First-principles data

Calculations on NaCl-type MgSe with DFT (LDA) (remark: doubtful: it includes the strain energy of another functional's geometry) yield an energy relative to the NiAs type structure of -22.58 meV/atom.